Calculated properties

Calculations on RuNi4 [#71] with r2SCAN meta-GGA yield a ΔEf of 0.12 eV/atom.